beta-Si3N4 (P63/m), B on Si's site next to interstitial H, net spin 1 μB at charge -1 and 0 μB at charge -2, in a metastable form at charge -2; HISS (remark: one charge is never the lowest (negative U); it has rearranged away from the named sites; the pair isn't bound at some charges; this method missed its lab check); transition level above valence band (-1/-2) 3.84 eV; transition level below conduction band (-1/-2) 2.78 eV
α-BeO, N_{O} defect; HSE06 (remark: the carriers may be the host's own; a charge may not be stable; the host's gap may be too narrow; not checked against measurements); transition level above valence band (+3/+2) 0.46 eV; transition level below conduction band (+3/+2) 9.10 eV